DFT results

r2SCAN+rVV10 gives tetragonal Bi5 La8 Si1 (I-4) an elastic constant (C16) of 1.2 GPa.

r2SCAN+rVV10 gives monoclinic Cs2 Na2 Pu1 S4 (C2/m) a quadrupole coupling size (Na) of 1.35 MHz and a highest NQR line (Na) of 0.676 MHz.

r2SCAN gives PdAu4Sn (C2/m) an elastic constant (C11) of 146 GPa, an elastic constant (C12) of 121 GPa, an elastic constant (C13) of 122 GPa, an elastic constant (C22) of 154 GPa, an elastic constant (C23) of 129 GPa and an elastic constant (C33) of 195 GPa.

HSE06 predicts that tetragonal Ca1 Cs1 H4 Rb1 (I4mm) has a calculated band gap of 4.19 eV.